DFT-r2SCAN run on amorphous Ga-Zn oxide (Ga:Zn = 1:5), Zn atom (bonded to 4 O; to 5 O without the defect; 2.35 Å from the defect) at an O vacancy (charge +2; the missing O was bonded to 5 Zn; nearest metals Zn at 2.3 Å, Zn at 2.3 Å, Zn at 2.4 Å, Zn at 2.6 Å and Zn at 2.7 Å) (remark: such values missed their lab check; a learned potential made the glass; includes a lasting rearrangement of the glass; the sign means little, as η is near 1) finished: ⁶⁷Zn quadrupolar coupling constant C_Q = -15.4 MHz, electric field gradient asymmetry parameter = 0.95